1. RhZnCu4 (F-43m), on the lattice of RhAuCu4: optB86b-vdW DOS within ~0.2 eV of E_F 0.490 states/eV per atom